Simulation summary

wurtzite GaN (space group #186), complex formed by substitutional Sc on the Ga site and substitutional Li on the Ga site (Sc_Ga–Li_Ga), q = -2, point group Cs; PBEsol at r2SCAN's lattice; ⟨d(Li–N)⟩ over 4 N neighbors of the defect Li 2.025 Å